tetragonal BaRuGe3 (I4mm) / r2SCAN meta-GGA / atomic volume: 21.4 Å³/atom